Computed values

niobium nitride (Fm3̄m, no. 225), in shear on (111) along [-1-12], other stresses relaxed
functional: r2SCAN
remark: in r2SCAN the structure is unstable, or nearly so, even before it's strained
min. Nb-N distance at max. stress (neighbors defined at zero strain): 2.16 angstrom
maximum Nb–N bond length at peak stress (bonds as defined in the unstrained crystal): 2.50 angstrom